Computed values

At the rev-vdW-DF2 level, Mo(321) with adsorbed CNH₂ shows a shortest C–Mo bond length between adsorbate and surface of 2.13 Å, a shortest N–Mo bond length between adsorbate and surface of 2.26 Å, an internal C-N bond length of the adsorbate of 1.45 Å and a maximum N–H bond distance in the adsorbate of 1.03 Å.